Computed values

When the reaction Si-N + HBr → Si-Br + H-N of one molecule with one Si-N bond in Si₄O₅N₂ with an amorphous structure (one representative 1.73 Å bond, attacked Si coordinated by 2 O and 2 N, leaving N by 3 Si at 123° and 125° to that bond) is calculated with r²SCAN on r²SCAN+rVV10 geometries (remark: barely checked against measurements; a learned potential made the glass; probably about 0.2 eV too low, to judge by coupled cluster on molecules; the attacked bond doesn't fully break), the transition-state energy (relative to the free gas and the empty glass) is 1.84 eV and the activation barrier (from the molecule's lowest state beside the bond) is 0.58 eV.
When oxygen vacancy in amorphous In–W–O (In:W = 5:1) (E_F − E_CBM = 0, Δμ = 0 with respect to ½O₂) is calculated with HSE06 (remark: a learned potential made the glass; not checked against measurements; single trapped electrons weren't searched, and may be lower in hybrids), the standard deviation over sites of the formation energy (charge +2) is 0.60 eV.